We ran r2SCAN meta-GGA on tetragonal Ba₃Fe₂Sc₂As₂O₅ [I4/mmm] and found that its density is 5.69 g/cm³, its energy above competing phases is -7 meV/atom and its cohesive energy is 5.59 eV/atom.

We ran AFQMC on cohesion (against r2SCAN) on Li5InO4 [Pmmn] and found that its correction by AFQMC to the cohesive energy is 0.06 eV per atom.

We ran r2SCAN meta-GGA on trigonal K₃Mn₄Ta₃O₁₇ [P3m1] and found that its formation energy is -2.49 eV per atom.

We ran HSE06 hybrid DFT on orthorhombic SiOF₂ [Ama2] and found that its calculated band gap is 8.57 eV.

We ran r2SCAN meta-GGA on Sr5Ru3 [R-3m] and found that its magnetic moment is 0.09 μB per atom.

When rhombohedral Sr₃Ni₂O₆ [R-3c] is calculated with r2SCAN+U, the shear modulus is 72 GPa and the Young's modulus is 183 GPa.

When cubic TiMo₂In [F-43m] is calculated with r2SCAN meta-GGA, the magnetic moment is 0.00 μB per atom.

We ran r2SCAN+U+rVV10 on Be2Co(BO3)2 [R-3] and found that its shear modulus is 43 GPa and its Young's modulus is 112 GPa.

When cubic Cr₃B₇O₁₃Br boracite is calculated with r2SCAN meta-GGA, the density is 3.87 g/cm³, the energy above competing phases is -27 meV/atom and the cohesive energy is 6.23 eV/atom.

We ran the RPA on the bulk modulus (on r2SCAN's orbitals) on orthorhombic TaOsB [Pmma] and found that its bulk modulus by the RPA is 327 GPa.

When rhombohedral NiMnTi₂O₆ [R3] is calculated with r2SCAN+U, the formation energy is -2.63 eV per atom.

We ran r2SCAN+U on rhombohedral CrMoO₃ [R-3] and found that its largest atomic moment is 2.42 μB, its magnetisation is 0.00 T and its lead of parallel spins over the best other order is -171 meV per magnetic atom.

When cubic V₇Ni [Pm-3] is calculated with r2SCAN meta-GGA, the calculated band gap is 0.00 eV.

When monoclinic Hf₃ZrCrFeAl₆ [Pm] is calculated with r2SCAN meta-GGA, the volume is 17.0 Å³ per atom.

When tetragonal Ti₃Nb₂Mn₅ [P4/nmm] is calculated with r2SCAN meta-GGA, the largest atomic moment is 1.64 μB, the magnetisation is 0.18 T and the size of the spin polarisation at Fermi level is 62 %.

We ran r2SCAN meta-GGA on NbWO4 [I41md] and found that its density is 8.25 g/cm³, its energy above competing phases is 69 meV/atom, its cohesive energy is 6.70 eV/atom and its states at Fermi level is 0.29 per eV per atom.

We ran r2SCAN+rVV10 on monoclinic Ag₃ZrNbS₅ [Cc] and found that its magnetic moment is 0.00 μB per atom.

We ran r2SCAN meta-GGA on tetragonal AuGaZrO₄ [P4/nmm] and found that its density is 6.48 g/cm³, its energy above competing phases is 247 meV/atom, its cohesive energy is 5.45 eV/atom and its states at Fermi level is 0.08 per eV per atom.

We ran r2SCAN meta-GGA on trigonal PtTiS₂ [P3m1] and found that its volume is 17.6 Å³ per atom.

We ran r2SCAN meta-GGA on tetragonal OsV₂O₆ [P-42₁m] (no spin) and found that its formation energy is -2.08 eV per atom.

We ran r2SCAN+rVV10 on orthorhombic YAu₃S₃ [Pccm] and found that its calculated band gap is 0.79 eV.

When orthorhombic NiTeO₃ [Pnma] is calculated with r2SCAN+U, the formation energy is -1.18 eV per atom.

When BaY2Mg2C3 [R-3m] is calculated with r2SCAN meta-GGA (remark: the magnetic order is undecided), the magnetic moment is 0.14 μB per atom.

When Mg6Ni3Fe2O12 [C2/m] is calculated with r2SCAN+U, the density is 4.71 g/cm³ and the energy above competing phases is 42 meV/atom.